Formula, Symmetry, Case, Method, Remark, Surface formation energy [J/m²], experimental value
Mn(SCN)2 (manganese(II) thiocyanate), "C2/m, No. 12", (112) surface plane, r2SCAN+rVV10, -, 0.2, -
CsZn4Ga5Te3Se3S6(010) surface, "P1, No. 1", -, r2SCAN+rVV10, -, 0.5, -
LuPtP(10-10) surface, "P-6m2, No. 187", -, r²SCAN, -, 1.6, -
tau1-Fe3Al3Si2(011) surface, -, -, r²SCAN, -, 1.8, -
In2Se2S(310) surface, "I41md, No. 109", -, r2SCAN+rVV10, perhaps lowered by a distortion, 0.5, -
AgBi4S7(001) surface, "Cm, No. 8", -, r2SCAN+rVV10, -, 0.3, -
MgAl2O4 (magnesium aluminate), "Imma, No. 74", (001) surface plane, r²SCAN, may be polar, 2.4, "MgAl2O4 (spinel, Fd-3m): mean surface energy 1.8 J/m² (surface enthalpy, derived indirectly, oxide melt solution calorimetry)"
Pd3Cu, P-3m1, (0001) surface, r²SCAN, -, 1.4, -